First-principles data

hydroxylated α-cristobalite SiO2(101) (single silanols, 4.9 OH/nm²), band of the O-H stretch of OH bonded to Si (2 modes per cell) at the reacting site after the step Hf-O-H* + HfCl4 → Hf-O-HfCl3* + HCl (earlier: HfCl4 binds at O-H and loses Cl as HCl, then H2O replaces the grafted group's Cl with OH, releasing HCl (three times)), 1.6 nm² cell by r²SCAN+rVV10 (remark: not checked against measurements; the product may have lower forms) => infrared intensity (per cell, field normal to the surface) 17 km/mol